Computed values

Calculations on a neutral H monovacancy (site 4 of 4) in a sheet of CuC3NH4I (simulation box of 40 atoms) with HISS yield an electron affinity of 3.8 eV.
With HSE06 hybrid DFT, we obtain for B1 Ba1 F5 (100) in Pmn21 (12.4 Å slab) an electron affinity of 1.3 eV.